- bixbyite In2O3(111) ALD starting surface with 3.4 bridging hydroxyls (OH) per nm², reaction O-H* + In(NMe2)3 → O-In(NMe2)2* + HNMe2 (first ligand exchange), 1.78 nm² surface cell: r2SCAN+rVV10 change in the pre-reaction adsorption energy on including ZPE 0.01 eV